DFT results

Task: estimate the transition-state theory on HSE06-D3(BJ)//r²SCAN+rVV10 result for the reaction O-V(NMe2)3* → O-V(NMe2)(NMeCH2)* + HNMe2 (hydrogen transfer between ligands; following O-H* + V(NMe2)4 → O-V(NMe2)3* + HNMe2; the grafted V is bonded to one O of the surface) on hydroxylated α-cristobalite SiO2(101) with 4.9 single silanols per nm² (surface cell area 1.63 nm²) (remark: not checked against measurements; the reference surface isn't in its lowest form).
Answer: log k (base 10, s⁻¹) relative to the beginning of the reaction pathway, T = 100 °C -8.7, log k (base 10, s⁻¹) relative to the beginning of the reaction pathway, T = 200 °C -4.2, log k (base 10, s⁻¹) relative to the beginning of the reaction pathway, T = 300 °C -1.3 and log k (base 10, s⁻¹) relative to the beginning of the reaction pathway, T = 400 °C 0.8